Simulation summary

- tetragonal Mg-Au-Ga compound Mg6AuGa(100) surface in I4/mmm, 9.8 Å slab: r²SCAN D(E) averaged from about 0.2 eV below to about 0.2 eV above E_F 0.336 states/eV per atom
- trigonal Mn-Rh-Pt compound Mn3Rh2Pt(10-10) surface in P-3m1, 7.4 Å slab: HSE D(E) averaged from about 0.2 eV below to about 0.2 eV above E_F 0.241 states/eV per atom, spin polarization near E_F -4.18 %, largest atomic spin magnetic moment 4.451 μB
- Pt-Cu compound Pt2Cu, (0001)-oriented slab, ≈13 Å thick, Pt → Au substitution at the outermost Pt sites: MS0 D(E) averaged from about 0.2 eV below to about 0.2 eV above E_F 0.608 states/eV per atom
- hexagonal calcium zinc silicide CaZnSi in P63/mmc: GGA-PBEsol D(E) averaged from about 0.2 eV below to about 0.2 eV above E_F 0.239 states/eV per atom
- tetragonal Sc-Zr-In compound Sc2ZrIn(100) surface in I4/mmm, 6.6 Å slab: r²SCAN D(E) averaged from about 0.2 eV below to about 0.2 eV above E_F 1.576 states/eV per atom
- tetragonal Zr-Sn compound Zr2Sn(100) surface in P4/nmm, 6.1 Å slab: r²SCAN D(E) averaged from about 0.2 eV below to about 0.2 eV above E_F 1.211 states/eV per atom
- monoclinic Pd-Cu-Sn compound Pd2Cu2Sn in C2/m: r²SCAN D(E) averaged from about 0.2 eV below to about 0.2 eV above E_F 0.363 states/eV per atom
- Cr-Ru compound Cr4Ru, (100)-oriented slab, approx. thickness: 10 Å, orientation: {210} (parent cubic basis), substitution: W for outermost Cr: BEEF-vdW D(E) averaged from about 0.2 eV below to about 0.2 eV above E_F 1.080 states/eV per atom
- 4Hb-tantalum disulphide in P63/mmc, nanosheet, 3 ML: HISS+SOC D(E) averaged from about 0.2 eV below to about 0.2 eV above E_F 0.404 states/eV per atom
- tetragonal gold tin antimonide AuSn5Sb4(100) surface in I4/mmm, 4.2 Å slab: r²SCAN (remark: doubtful) D(E) averaged from about 0.2 eV below to about 0.2 eV above E_F 0.472 states/eV per atom
- CaYAuSn in F-43m, (110) surface, 10.3 Å film: r2SCAN+SOC (remark: doubtful) D(E) averaged from about 0.2 eV below to about 0.2 eV above E_F 0.269 states/eV per atom
- hexagonal uranium cobalt silicide U2Co3Si(10-10) surface in P63/mmc, 4.4 Å slab: optPBE-vdW D(E) averaged from about 0.2 eV below to about 0.2 eV above E_F 1.776 states/eV per atom, spin polarization near E_F 45.11 %, largest atomic spin magnetic moment 2.011 μB
- tetragonal Ti-Ag compound Ti2Ag in I4/mmm: SG4 D(E) averaged from about 0.2 eV below to about 0.2 eV above E_F 0.701 states/eV per atom, average Fermi velocity 3.315 10⁵ m/s
- cubic Ta-Tc-Ir-Al compound TaTcIrAl(110) surface in F-43m, 8.7 Å slab: r²SCAN D(E) averaged from about 0.2 eV below to about 0.2 eV above E_F 0.509 states/eV per atom
- hexagonal hafnium platinum selenide Hf6PtSe2 in P-62m: r²SCAN D(E) averaged from about 0.2 eV below to about 0.2 eV above E_F 0.446 states/eV per atom
- In3AlSb4 in C2/m, (100) surface, 21.0 Å film: DFT-LDA D(E) averaged from about 0.2 eV below to about 0.2 eV above E_F 0.506 states/eV per atom
- trigonal Zr-Rh-Zn compound ZrRh3Zn2(10-10) surface in P-3m1, 7.5 Å slab: HSE03 D(E) averaged from about 0.2 eV below to about 0.2 eV above E_F 0.339 states/eV per atom
- Ta3V2Mo3 in Immm, (010) surface, 6.7 Å film: HSE D(E) averaged from about 0.2 eV below to about 0.2 eV above E_F 0.758 states/eV per atom
- monoclinic titanium rhodium silicide Ti2RhSi2(100) surface in C2/m, 8.6 Å slab: vdW-DF2 D(E) averaged from about 0.2 eV below to about 0.2 eV above E_F 0.934 states/eV per atom
- YAg2Al in Fm-3m, (110) surface, 11.9 Å film: r²SCAN D(E) averaged from about 0.2 eV below to about 0.2 eV above E_F 0.483 states/eV per atom
- monoclinic In-Sn compound In4Sn5(010) surface in C2/m, 9.6 Å slab: HSE (remark: doubtful) D(E) averaged from about 0.2 eV below to about 0.2 eV above E_F 0.351 states/eV per atom
- BaHfAs2 in P63/mmc: rMS-RPBEl D(E) averaged from about 0.2 eV below to about 0.2 eV above E_F 0.173 states/eV per atom
- tetragonal Au-Ag-In compound AuAgIn(110) surface in I4mm, 9.0 Å slab: GGA-PBEsol (remark: doubtful) D(E) averaged from about 0.2 eV below to about 0.2 eV above E_F 0.285 states/eV per atom
- MgTi2Pt2 in P4/mbm, (100) surface, 11.3 Å film: optB88-vdW D(E) averaged from about 0.2 eV below to about 0.2 eV above E_F 1.160 states/eV per atom